Calculated properties

beta-SiC, carbon interstitial (C$_{i}$), total magnetic moment 0 μB for q = +2 and 1 μB for q = +1 by DD-r²SCAN (remark: a lower electronic state was found; such values missed their lab check) -> photon energy of vertical emission on electron capture at charge +2, if radiative 0.88 eV, vertical absorption energy for exciting an electron from the defect at charge +1 to the conduction band 2.02 eV, vertical PL energy, valence band hole captured by the defect at q = +1 0.58 eV, E$_{abs}$ for hole photoemission to the valence band from q = +2 (vertical) 1.73 eV
C (Fd-3m), Si on C's site next to interstitial H, net spin 0 μB at charge +1 and 1 μB at charge 0, in a metastable form at charge +1 by DD-r²SCAN (remark: the pair isn't bound at some charges; such values missed their lab check) -> photon energy of vertical emission on electron capture at charge +1, if radiative 1.39 eV, vertical absorption energy for exciting an electron from the defect at charge 0 to the conduction band 4.28 eV, vertical PL energy, valence band hole captured by the defect at q = 0 1.30 eV, E$_{abs}$ for hole photoemission to the valence band from q = +1 (vertical) 4.19 eV
wurtzite AlN (No. 186), complex of a scandium substitutional on aluminum and an aluminum-site vacancy (ScAl–VAl), total spin moment of 1 μB in the -2 charge state and 0 μB in the -3 charge state, with a metastable structure in the -2 charge state by DD-r²SCAN (remark: such values missed their lab check) -> photon energy of vertical emission on electron capture at charge -2, if radiative 2.42 eV, vertical absorption energy for exciting an electron from the defect at charge -3 to the conduction band 4.17 eV, vertical PL energy, valence band hole captured by the defect at q = -3 2.48 eV, E$_{abs}$ for hole photoemission to the valence band from q = -2 (vertical) 4.23 eV
cubic In$_{2}$O$_{3}$, complex of fluorine in an interstitial position and hydrogen in an interstitial position (F$_{i}$–H$_{i}$), total magnetic moment 1 μB for q = +1 and 0 μB for q = 0 by hybrid DFT (HSE06) (remark: such energies were too low in their lab check) -> photon energy of vertical emission on electron capture at charge +1, if radiative 1.30 eV